First-principles data

rhombohedral ZrTaSiN in R3m was studied in LDA, where its electronic DOS in a window of about ±0.2 eV centered on the Fermi energy equals 0.408 states/eV per atom and its average electron speed at the Fermi level equals 4.254 10⁵ m/s.
Within LDA, cubic InC in Fm$\bar{3}$m (on the lattice of InN) is found to have an electronic DOS in a window of about ±0.2 eV centered on the Fermi energy of 0.463 states/eV per atom, an average electron speed at the Fermi level of 8.484 10⁵ m/s, a G$_{Hill}$ of 82.20 GPa, a VRH-averaged elastic modulus E of 218.0 GPa, a second-order elastic constant C$_{11}$ of 368.7 GPa and a second-order elastic constant C$_{12}$ of 129.4 GPa.
hexagonal Pr$_{2}$O$_{3}$ was studied in LDA (VWN), where its electronic DOS in a window of about ±0.2 eV centered on the Fermi energy equals 3.517 states/eV per atom, its degree of spin polarisation around E$_{F}$ equals 100 % and its highest spin magnetic moment among all atomic sites equals 1.922 μB.
Within PBE, orthorhombic ordered NbAs$_{0.5}$P$_{0.5}$ in Imm2 (+1.5% shear strain between [010] and [100]) (remark: doubtful) is found to have an electronic DOS in a window of about ±0.2 eV centered on the Fermi energy of 0.172 states/eV per atom and an average electron speed at the Fermi level of 3.111 10⁵ m/s.